First-principles data

NaCl-type CdS
functional: r²SCAN
remark: doubtful
direction-averaged hole mass m_h (harmonic mean): 0.531 m_0
observed: CdS (phase not stated): hole mass = 0.8 m_e (weighted average)

tetragonal Ti-Ru-Ni compound TiRu2Ni (I-4m2, tetragonal)
functional: r²SCAN
crystal density: 9.682 g/cc
mean NN distance: 2.654 Å
lattice constant a: 3.759 Å
c-axis length: 7.496 Å
⟨d_NN⟩ (Ru site, 12-fold coordination): 2.655 Å